First-principles data

We ran RPBE on the (110) face of InTcZr2 [Fm-3m, cubic] and found that its nitrogen adsorption energy calculated with the RPBE functional is -2.10 eV.
We ran RPBE on the (210) face of CoPV [Pnma, orthorhombic] and found that its nitrogen adsorption energy calculated with the RPBE functional is -0.12 eV.